First-principles data

| Compound | Symmetry | System | Theory | Remark | Result | expt. |
|---|---|---|---|---|---|---|
| alpha-quartz GeO2 | - | Cd_Ge, 1-in-9 replacement | DFT (PBEsol) | - | calculated largest energy gap near the Fermi level 2.574 eV; calculated highest occupied to lowest unoccupied eigenvalue gap 0.171 eV | undoped GeO2 (hexagonal, quartz type, P3121): band gap = 6.6 eV |
| trigonal Ba3 O1 S2 | P-3m1 | neutral v_O, 24-atom supercell | B1WC | doubtful: the moment doesn't fit the electron count, so bands are partly filled on this k-mesh | calculated largest energy gap near the Fermi level 1.529 eV; calculated highest occupied to lowest unoccupied eigenvalue gap 0.000 eV; total magnetization of the cell 1.5 μ_B; maximum local spin moment 0.024 μ_B | - |
| Ge2Si5 | I-4m2 | - | DD-RSH-CAM | - | calculated largest energy gap near the Fermi level 0.891 eV; calculated highest occupied to lowest unoccupied eigenvalue gap 0.891 eV | - |
| Y3Sc2AlPN5 | P1 | middle pair | HSE06 hybrid DFT | - | calculated largest energy gap near the Fermi level 0.918 eV; calculated highest occupied to lowest unoccupied eigenvalue gap 0.918 eV | - |
| monoclinic Mn2 O3 Ra1 | C2/m | neutral O_i, 36-atom supercell | DD-PBE0 | - | calculated largest energy gap near the Fermi level 1.930 eV; calculated highest occupied to lowest unoccupied eigenvalue gap 1.930 eV; total magnetization of the cell 0.000 μ_B; maximum local spin moment 4.215 μ_B | - |
| chalcopyrite AgGaTe2 | - | Sn_Te, 1-in-16 replacement | HSE06 hybrid DFT | - | calculated largest energy gap near the Fermi level 0.507 eV; calculated highest occupied to lowest unoccupied eigenvalue gap 0.507 eV | undoped AgGaTe2 (chalcopyrite, I-42d): band gap = 1.32 eV (298 K, direct) |
| tetragonal ordered Rb0.5Na0.5TaO3 | P4/mmm | - | SCAN | - | calculated largest energy gap near the Fermi level 2.548 eV; calculated highest occupied to lowest unoccupied eigenvalue gap 2.548 eV | - |
| monoclinic Cd5 S3 Se3 Zn1 | Pm | - | HSE06 hybrid DFT | - | calculated largest energy gap near the Fermi level 1.788 eV; calculated highest occupied to lowest unoccupied eigenvalue gap 1.788 eV | - |
| triclinic Cl3 Cr1 Rb1 | P-1 | neutral Cl_i, 30-atom supercell | r2SCAN+rVV10 | not the ground state | calculated largest energy gap near the Fermi level 0.398 eV; calculated highest occupied to lowest unoccupied eigenvalue gap 0.215 eV | - |
| BiSF | - | O substituting for S in a sheet, 8.33% O | HSE06 hybrid DFT | - | calculated largest energy gap near the Fermi level 2.760 eV; calculated highest occupied to lowest unoccupied eigenvalue gap 2.760 eV | - |
| MgHg2ZnTe4 | R3m | - | HSEsol | - | calculated largest energy gap near the Fermi level 0.648 eV; calculated highest occupied to lowest unoccupied eigenvalue gap 0.648 eV | - |
| rhombohedral Hg1 Te6 Zn5 | R3 | Ag_Zn (site 1 of 3), 1-in-10 replacement | r2SCAN meta-GGA | - | calculated largest energy gap near the Fermi level 1.103 eV; calculated highest occupied to lowest unoccupied eigenvalue gap 0.000 eV | - |